First-principles data

Calculations on CoIn [Pm3̄m] (using the RhIn cell parameters) with DFT-LDA yield a magnetic moment per atom of 0.2 μB/atom. With r2SCAN-L, we obtain for KVF₂Cl₂ [P4/mmm] a magnetic moment per atom of 0.3 μB/atom.